Computed values

| Formula | Space group | Case | Theory | Electron effective mass [mₑ] |
|---|---|---|---|---|
| calcium gallium hafnium oxide CaGa₂HfO₆ | R3̄ | under an applied pressure of 3 GPa | GGA-PBEsol | 0.40 |